Simulation summary

Np(PO4)Cl (C2/m) | r²SCAN+U | field gradient Vzz (P) 2.15 ×10²¹ V/m² | field gradient's asymmetry (P) 0.77 | field gradient Vzz (Cl) 5.77 ×10²¹ V/m² | field gradient's asymmetry (Cl) 0.76 | quadrupole coupling size (Cl) 11.4 MHz | highest NQR line (Cl) 6.22 MHz
lithium cadmium indium chloride (LiCdInCl6) (P-31c) | r2SCAN | field gradient Vzz (In) 0.47 ×10²¹ V/m² | field gradient's asymmetry (In) 0.00 | quadrupole coupling size (In) 8.79 MHz | highest NQR line (In) 1.47 MHz | field gradient Vzz (Cl) 13.2 ×10²¹ V/m² | field gradient's asymmetry (Cl) 0.74
magnesium zinc antimonide (Mg6ZnSb) (Amm2) | r2SCAN | field gradient Vzz (Zn) -3.32 ×10²¹ V/m² | field gradient's asymmetry (Zn) 0.73 | quadrupole coupling size (Zn) 9.78 MHz | highest NQR line (Zn) 2.71 MHz | field gradient Vzz (Sb) 7.31 ×10²¹ V/m² | field gradient's asymmetry (Sb) 0.66
Ca2LaAg intermetallic (P4mm) | r2SCAN | field gradient Vzz (La) 2.67 ×10²¹ V/m² | field gradient's asymmetry (La) 0.62 | quadrupole coupling size (La) 13.3 MHz | highest NQR line (La) 2.74 MHz | field gradient Vzz (Ag) -1.13 ×10²¹ V/m² | field gradient's asymmetry (Ag) 0.76
Y2NiGa intermetallic (P2_1/m) | r2SCAN | field gradient Vzz (Ni) 5.53 ×10²¹ V/m² | field gradient's asymmetry (Ni) 0.49 | quadrupole coupling size (Ni) 21.7 MHz | highest NQR line (Ni) 11.3 MHz | field gradient Vzz (Ga) 6.10 ×10²¹ V/m² | field gradient's asymmetry (Ga) 0.20
AsSe2 (C2/m) | r²SCAN+rVV10 | field gradient Vzz (As) -11.7 ×10²¹ V/m² | field gradient's asymmetry (As) 0.11 | quadrupole coupling size (As) 87.8 MHz | highest NQR line (As) 44.0 MHz
U2ScB6C3 (P6/mmm) | r2SCAN | field gradient Vzz (Sc) 0.32 ×10²¹ V/m² | field gradient's asymmetry (Sc) 0.80 | quadrupole coupling size (Sc) 1.70 MHz | highest NQR line (Sc) 0.339 MHz | field gradient Vzz (B) 1.03 ×10²¹ V/m² | field gradient's asymmetry (B) 0.76
Mg2AgZn16 (R3m) | r2SCAN | field gradient Vzz (Ag) 4.08 ×10²¹ V/m² | field gradient's asymmetry (Ag) 0.00
Ni12InSn3 (P4/mmm) | r2SCAN | field gradient Vzz (In) 0.21 ×10²¹ V/m² | field gradient's asymmetry (In) 0.00 | quadrupole coupling size (In) 3.87 MHz | highest NQR line (In) 0.646 MHz
Y2RhPt3Al4 intermetallic (P-4m2) | r2SCAN | field gradient Vzz (Y) 3.50 ×10²¹ V/m² | field gradient's asymmetry (Y) 0.04 | field gradient Vzz (Rh) 3.55 ×10²¹ V/m² | field gradient's asymmetry (Rh) 0.00
lanthanum gold carbide (La4AuC) (C2/c) | r2SCAN | field gradient Vzz (C) -0.77 ×10²¹ V/m² | field gradient's asymmetry (C) 0.13
palladium chromium telluride (Pd2CrTe6) (C2/m) | r²SCAN+rVV10 | field gradient Vzz (Pd) -1.58 ×10²¹ V/m² | field gradient's asymmetry (Pd) 0.99 | quadrupole coupling size (Pd) 25.2 MHz | highest NQR line (Pd) 6.68 MHz | field gradient Vzz (Cr) 0.95 ×10²¹ V/m² | field gradient's asymmetry (Cr) 0.09
C15H8ClN2O3Re (C2/m) | r²SCAN+rVV10 | field gradient Vzz (N) -5.23 ×10²¹ V/m² | field gradient's asymmetry (N) 0.03 | quadrupole coupling size (N) 2.59 MHz | highest NQR line (N) 1.96 MHz | field gradient Vzz (Re) 11.0 ×10²¹ V/m² | field gradient's asymmetry (Re) 0.18
Ag3TeS4 (I-42m) | r²SCAN+rVV10 | field gradient Vzz (Te) -0.21 ×10²¹ V/m² | field gradient's asymmetry (Te) 0.00 | field gradient Vzz (S) 15.5 ×10²¹ V/m² | field gradient's asymmetry (S) 0.04 | quadrupole coupling size (S) 26.0 MHz | highest NQR line (S) 13.0 MHz
rubidium iron oxide (Rb2FeO4) (Pnma) | r²SCAN+U | field gradient Vzz (Fe) 0.25 ×10²¹ V/m² | field gradient's asymmetry (Fe) 0.49
Mg2Zn6Ga intermetallic (P-3m1) | r2SCAN | field gradient Vzz (Mg) 0.76 ×10²¹ V/m² | field gradient's asymmetry (Mg) 0.00 | quadrupole coupling size (Mg) 3.64 MHz | highest NQR line (Mg) 1.09 MHz | field gradient Vzz (Zn) -1.50 ×10²¹ V/m² | field gradient's asymmetry (Zn) 0.19
C13H9BrO (P-1) | r²SCAN+rVV10 | field gradient Vzz (O) -18.1 ×10²¹ V/m² | field gradient's asymmetry (O) 0.24 | quadrupole coupling size (O) 11.2 MHz | highest NQR line (O) 3.32 MHz | field gradient Vzz (Br) 72.5 ×10²¹ V/m² | field gradient's asymmetry (Br) 0.14
thallium europium molybdenum oxide (TlEuMo2O8) (Pbcn) | r2SCAN | field gradient Vzz (Tl) 5.40 ×10²¹ V/m² | field gradient's asymmetry (Tl) 0.76 | field gradient Vzz (Mo) -8.68 ×10²¹ V/m² | field gradient's asymmetry (Mo) 0.34 | quadrupole coupling size (Mo) 4.62 MHz | highest NQR line (Mo) 1.36 MHz
lithium lead plutonium chloride (Li2PbPuCl8) (P-1) | r²SCAN+U | field gradient Vzz (Li) 0.082 ×10²¹ V/m² | field gradient's asymmetry (Li) 0.24 | quadrupole coupling size (Li) 0.079 MHz | highest NQR line (Li) 0.040 MHz | field gradient Vzz (Pb) -20.4 ×10²¹ V/m² | field gradient's asymmetry (Pb) 0.89
rubidium thallium indium bromide (RbTl2In3Br6) (C2/m) | r²SCAN+rVV10 | field gradient Vzz (Rb) -1.07 ×10²¹ V/m² | field gradient's asymmetry (Rb) 0.99 | quadrupole coupling size (Rb) 3.44 MHz | highest NQR line (Rb) 1.98 MHz | field gradient Vzz (Tl) -1.44 ×10²¹ V/m² | field gradient's asymmetry (Tl) 0.24
SrYb(CN2)Cl2 (Cm) | r2SCAN | field gradient Vzz (Sr) 2.17 ×10²¹ V/m² | field gradient's asymmetry (Sr) 0.07 | quadrupole coupling size (Sr) 16.0 MHz | highest NQR line (Sr) 2.67 MHz | field gradient Vzz (Yb) 7.46 ×10²¹ V/m² | field gradient's asymmetry (Yb) 0.59
ZrAgAu intermetallic (P-6m2) | r2SCAN | field gradient Vzz (Zr) 4.71 ×10²¹ V/m² | field gradient's asymmetry (Zr) 0.00 | quadrupole coupling size (Zr) 20.0 MHz | highest NQR line (Zr) 6.01 MHz | field gradient Vzz (Ag) 11.6 ×10²¹ V/m² | field gradient's asymmetry (Ag) 0.00
Mg3Ir2In intermetallic (Cmmm) | r2SCAN | field gradient Vzz (In) 11.4 ×10²¹ V/m² | field gradient's asymmetry (In) 0.38 | quadrupole coupling size (In) 213 MHz | highest NQR line (In) 35.0 MHz
CaZn2(AsO4)2·4H2O (Pc) | r2SCAN | field gradient Vzz (Ca) 0.66 ×10²¹ V/m² | field gradient's asymmetry (Ca) 0.45 | quadrupole coupling size (Ca) 0.648 MHz | highest NQR line (Ca) 0.136 MHz
Sr2FeTeO6 (P-1) | r²SCAN+U | field gradient Vzz (Sr) -3.79 ×10²¹ V/m² | field gradient's asymmetry (Sr) 0.40 | quadrupole coupling size (Sr) 27.9 MHz | highest NQR line (Sr) 4.59 MHz | field gradient Vzz (Fe) 16.5 ×10²¹ V/m² | field gradient's asymmetry (Fe) 0.01
CsPb2PdBr8 (P-1) | r²SCAN+rVV10 | field gradient Vzz (Cs) 5.25 ×10²¹ V/m² | field gradient's asymmetry (Cs) 0.88 | quadrupole coupling size (Cs) 0.436 MHz | highest NQR line (Cs) 0.086 MHz | field gradient Vzz (Pb) 13.8 ×10²¹ V/m² | field gradient's asymmetry (Pb) 0.91
TlSbP2S6 (P2_1) | r²SCAN+rVV10 | field gradient Vzz (Tl) -2.82 ×10²¹ V/m² | field gradient's asymmetry (Tl) 0.72 | field gradient Vzz (Sb) -14.3 ×10²¹ V/m² | field gradient's asymmetry (Sb) 0.16 | quadrupole coupling size (Sb) 187 MHz | highest NQR line (Sb) 55.9 MHz
calcium palladium silicide (Ca6PdSi2) (P-62m) | r2SCAN | field gradient Vzz (Pd) 6.50 ×10²¹ V/m² | field gradient's asymmetry (Pd) 0.00 | quadrupole coupling size (Pd) 104 MHz | highest NQR line (Pd) 31.1 MHz | field gradient Vzz (Si) 0.97 ×10²¹ V/m² | field gradient's asymmetry (Si) 0.00
strontium bismuth aluminum oxide (Sr2BiAlO6) (P2_1/c) | r2SCAN | field gradient Vzz (Sr) -3.93 ×10²¹ V/m² | field gradient's asymmetry (Sr) 0.58 | quadrupole coupling size (Sr) 29.0 MHz | highest NQR line (Sr) 4.70 MHz | field gradient Vzz (Bi) 1.52 ×10²¹ V/m² | field gradient's asymmetry (Bi) 0.18
Sr2Co2Ge2N (C2/m) | r2SCAN | field gradient Vzz (N) -1.80 ×10²¹ V/m² | field gradient's asymmetry (N) 0.19 | quadrupole coupling size (N) 0.891 MHz | highest NQR line (N) 0.710 MHz
C11H17FN8O3 (P-1) | r²SCAN+rVV10 | field gradient Vzz (F) 28.6 ×10²¹ V/m² | field gradient's asymmetry (F) 0.05
SrY2Pt9 intermetallic (R-3m) | r2SCAN | field gradient Vzz (Sr) 8.76 ×10²¹ V/m² | field gradient's asymmetry (Sr) 0.00 | quadrupole coupling size (Sr) 64.6 MHz | highest NQR line (Sr) 10.8 MHz | field gradient Vzz (Y) 1.86 ×10²¹ V/m² | field gradient's asymmetry (Y) 0.00